Simulation summary

- GaPdTi6N2 in Fm-3m, cubic: r²SCAN volume 13.7 Å^3/atom
- AuSeO3Br in P-1, triclinic: r²SCAN+rVV10 volume 18.3 Å^3/atom
- EuN3O9 in P2_1/c, monoclinic: r²SCAN+rVV10 volume 12.8 Å^3/atom
- Pt8MnLa3 in R3m, rhombohedral: r²SCAN volume 19.3 Å^3/atom
- BiRbBr4 in C2/c, monoclinic: r²SCAN+rVV10 volume 39.4 Å^3/atom
- BaB2TeO6 in R-3, rhombohedral: r²SCAN volume 13.8 Å^3/atom
- VSc3Mg2S8 in R-3m, rhombohedral: r²SCAN volume 21.0 Å^3/atom
- Sn2GaAu3 in I4/mmm, tetragonal: r²SCAN volume 21.9 Å^3/atom
- FeMnI6 in C2/m, monoclinic: r²SCAN+U+rVV10 volume 35.7 Å^3/atom
- Sn2Ir2TiHfLi2 in P-4m2, tetragonal: r²SCAN volume 16.0 Å^3/atom
- Sn8Sb3 in R-3m: r²SCAN+rVV10 volume 28.4 Å^3/atom
- Ru2NiSc3 in P4/mmm, tetragonal: r²SCAN volume 16.1 Å^3/atom
- SrAgAl4 in Cmcm: r²SCAN volume 20.5 Å^3/atom
- EuNi2Cu3 in P6/mmm: r²SCAN volume 14.4 Å^3/atom
- Rb3KCaCl6 in R-3c: r²SCAN+rVV10 volume 31.0 Å^3/atom
- Ra3Te2Se in P-3m1, trigonal: r²SCAN+rVV10 volume 44.3 Å^3/atom